First-principles data

In the lab, unstrained PbS (rocksalt, Fm-3m) shows a smallest direct gap of 0.41 eV (300 K, direct).
Task: estimate the PBEsol result for PbS in Fm-3m (on the lattice of PbSe).
Answer: calculated minimum direct energy gap 0.534 eV